compound, symmetry, case, method, remark, core-level Te 3d binding-energy shift (relative to the perfect crystal) [eV]
zinc-blende CdTe, F-43m, "Sc on Cd's site, charge +1, atom: Te with 1 Sc at 2.81 Å and 3 Cd at 2.90 Å, 2.8 Å from the defect", HSE06 ΔSCF on r2SCAN geometries, "such values missed their lab check, which had only other elements", 0.40